formula  symmetry  system  functional  remark  result  lab value
Fe1 I4 Li1  -  2D sheet  GGA-PBE  -  largest spin moment on one atom 3.234 μB  -
Fe1 Ge1 Mo1  Pnma  -  GGA-PBE  -  largest spin moment on one atom 0.000 μB  -
CdCl2-type cobalt chloride  -  -  LDA+U  -  largest spin moment on one atom 2.691 μB  ordered moment = 3 μB (rhombohedral, for Co, neutron diffraction)
Ag2 C1 Mn3 Nb1  Fd-3m  -  GGA-PBE  -  largest spin moment on one atom 3.120 μB  -
vanadium(III) oxyfluoride  P21  -  r²SCAN  -  largest spin moment on one atom 1.960 μB  -
BiMn2ScO6  R3  -1.6% biaxial strain in the (0001) plane  GGA-PBE  doubtful  largest spin moment on one atom 3.996 μB; energy relative to the unstrained cell 5.652 meV/atom  -
Cr2 Na6 O7  Pc  -  r²SCAN  -  largest spin moment on one atom 1.880 μB  -
Co1 La2 O6 Sn1  P4/mmm  at 6 GPa  GGA-PBEsol  doubtful  largest spin moment on one atom 0.514 μB  -
Ca1 La1 O4 V1  Aem2  -  PBE+U  -  largest spin moment on one atom 1.840 μB  -
Fe1 In1 O3  R32  -  GGA-PBE  -  largest spin moment on one atom 3.813 μB  -
Nb2FeC2  P4/mbm  -  GGA-PBE  -  largest spin moment on one atom 1.930 μB  -
Mn1 S1 Se1 Zn1  P3m1  -  GGA-PBE  -  largest spin moment on one atom 4.258 μB  -